Computed values

compound & system & theory & remark & ⁷¹Ga quadrupolar coupling constant C_Q [MHz] \\
\hline
amorphous InGaZnO4 of low density (4.75 g/cm³) & Ga atom (bonded to 5 O; to 4 O without the defect; 2.74 Å from the defect) at interstitial H (charge -1; as a hydroxyl; nearest metals Zn at 2.6 Å, In at 2.7 Å, Ga at 2.7 Å, Zn at 2.8 Å and Ga at 2.9 Å) & LAK on r²SCAN geometries & such values missed their lab check; a learned potential made the glass; metals trap two of the electrons, and in HSE06 such forms are almost never as stable as charge +1; includes a lasting rearrangement of the glass & -18.3 \\